{"compound": "gaseous TiF2(OH)2", "system": "name: difluorodihydroxotitanium", "method": "B2GP-PLYP-D3(BJ)//ωB97X-D3(BJ)", "remark": "not checked against measurements", "VIE [eV]": 12.52, "IP_ad [eV]": 11.42, "vertical electron affinity (VEA) [eV]": -0.15, "adiabatic electron affinity [eV]": 0.89, "vertical detachment energy of the anion [eV]": 1.78}
{"compound": "gaseous SnH(OMe)2", "system": "name: hydridodimethoxotin", "method": "ωB97M-V//ωB97X-D3(BJ)", "remark": "not checked against measurements", "VIE [eV]": 8.37, "IP_ad [eV]": 7.35, "vertical electron affinity (VEA) [eV]": 1.81, "adiabatic electron affinity [eV]": 2.59, "vertical detachment energy of the anion [eV]": 3.22}
{"compound": "gaseous WF5(NHMe)", "system": "name: pentafluoro(methylamido)tungsten", "method": "ωB97M-V//ωB97X-D3(BJ)", "remark": "not checked against measurements", "VIE [eV]": 10.73, "vertical electron affinity (VEA) [eV]": 2.20, "adiabatic electron affinity [eV]": 2.69, "vertical detachment energy of the anion [eV]": 3.22}
{"compound": "gaseous Cd(OH)2", "system": "name: dihydroxocadmium", "method": "B2GP-PLYP-D3(BJ)//ωB97X-D3(BJ)", "remark": "not checked against measurements", "VIE [eV]": 10.78, "IP_ad [eV]": 10.40, "vertical electron affinity (VEA) [eV]": 0.16, "adiabatic electron affinity [eV]": 0.67, "vertical detachment energy of the anion [eV]": 1.53}
{"compound": "gaseous V(NH2)3", "system": "name: triamidovanadium", "method": "ωB97M-V//ωB97X-D3(BJ)", "remark": "not checked against measurements", "VIE [eV]": 7.64, "IP_ad [eV]": 7.03, "adiabatic electron affinity [eV]": 0.51, "vertical detachment energy of the anion [eV]": 0.97}
{"compound": "gaseous SiF2BrI", "system": "name: bromodifluoroiodosilane", "method": "r²SCAN-D4//ωB97X-D3(BJ)", "remark": "this method's mean absolute error is over its lab check's limit", "VIE [eV]": 10.12}
{"compound": "gaseous RhI(CO)2", "system": "name: dicarbonyliodorhodium", "method": "ωB97M-V//ωB97X-D3(BJ)", "remark": "not checked against measurements", "VIE [eV]": 8.76, "IP_ad [eV]": 8.74, "adiabatic electron affinity [eV]": 2.36}
{"compound": "gaseous AsOBr3", "system": "name: tribromooxoarsenic", "method": "CCSD(T)//ωB97X-D3(BJ)", "remark": "not checked against measurements", "VIE [eV]": 10.93, "IP_ad [eV]": 10.29, "vertical electron affinity (VEA) [eV]": 1.83, "adiabatic electron affinity [eV]": 3.02, "vertical detachment energy of the anion [eV]": 3.76}